Computed values

HSE06 + one-dimensional multiphonon theory run on monoclinic HfO2 [P21/c], substitutional Pd on the Hf site (PdHf), net spin 1 μB at charge -1 and 0 μB at charge -2, in a metastable form at charge -2 (remark: a lower electronic state was found; such values missed their lab check badly, and real capture can be far faster) finished: direct multiphonon electron capture cross-section at room temperature, charge state -1 = 7e-22 cm², direct multiphonon electron capture cross-section at 150 K, charge state -1 = 3.6e-23 cm², direct multiphonon electron capture cross-section at 450 K, charge state -1 = 6.2e-21 cm², direct multiphonon electron capture coefficient at room temperature for the defect in charge state -1 = 6.6e-15 cm³/s, E_a of the electron capture cross section around 300 K, defect initially in charge state -1 = 0.13 eV
DD-r²SCAN + one-dimensional multiphonon theory with HSE06 coupling run on sapphire (Al2O3), substitutional Pd on the Al site (PdAl), net spin 2 μB at charge -1 and 1 μB at charge -2 (remark: from an extrapolated curve; such values missed their lab check badly, and real capture can be far faster) finished: direct multiphonon electron capture cross-section at room temperature, charge state -1 = 2.8e-22 cm²
HSE06 + one-dimensional multiphonon theory run on 4H-SiC [P63mc], interstitial Pt atom (Pt_i), net spin 0 μB at charge 0 and 1 μB at charge -1 (remark: such values missed their lab check badly, and real capture can be far faster) finished: direct multiphonon electron capture cross-section at room temperature, charge state 0 = 4.7e-15 cm², direct multiphonon electron capture cross-section at 150 K, charge state 0 = 2.9e-15 cm², direct multiphonon electron capture cross-section at 450 K, charge state 0 = 5.5e-15 cm², direct multiphonon electron capture coefficient at room temperature for the defect in charge state 0 = 9.3e-08 cm³/s, E_a of the electron capture cross section around 300 K, defect initially in charge state 0 = 0.01 eV
DD-r²SCAN + one-dimensional multiphonon theory with HSE06 coupling run on InGaZnO4 (indium gallium zinc oxide) [P2/m], O vacancy (VO), with its cations ordered, on the O site with 3 In + 1 Zn neighbours at a mean 2.12 Å, net spin 1 μB at charge +1 and 0 μB at charge 0, in a metastable form at charge 0 (remark: one charge is never the lowest (negative U); one vibration describes it poorly; from an extrapolated curve; near or past the s-wave limit, so it only shows fast capture; such values missed their lab check badly, and real capture can be far faster) finished: direct multiphonon electron capture cross-section at room temperature, charge state +1 = 5.9e-12 cm²